DFT results

* PdPtAuZn intermetallic [I4/mmm]: vdW-DF2 (remark: doubtful: it includes the strain energy of another functional's geometry) excess enthalpy over a mechanical mixture of P4/mmm Pd2AuZn and P4/mmm Pt2AuZn -6.299 meV atom⁻¹
* PdPt3Au2Zn2 [I4mm]: DFT-HSE06 (remark: doubtful: it includes the strain energy of another functional's geometry) excess enthalpy over a mechanical mixture of P4/mmm Pd2AuZn and P4/mmm Pt2AuZn 0.755 meV atom⁻¹
* Pd3PtAu2Zn2 intermetallic [I4mm]: r2SCAN+SOC (remark: doubtful: it includes the strain energy of another functional's geometry) excess enthalpy over a mechanical mixture of P4/mmm Pd2AuZn and P4/mmm Pt2AuZn -2.614 meV atom⁻¹